ZrSiC$_{2}$ [P3m1, trigonal]; GGA-PBE (remark: doubtful); electron band mass 0.79 mₑ
NbGa$_{2}$ [P6$_{2}$22, hexagonal]; r2SCAN meta-GGA; DOS within ~0.2 eV of E$_{F}$ 0.608 states/eV per atom
Hf2CN [P2/m]; GGA-PBE; computed E$_{g}$ 0.00 eV
Ti$_{2}$Mo$_{2}$CN [I$\bar{4}$m2, tetragonal], pressurized to 3 GPa; r2SCAN meta-GGA; DOS within ~0.2 eV of E$_{F}$ 0.803 states/eV per atom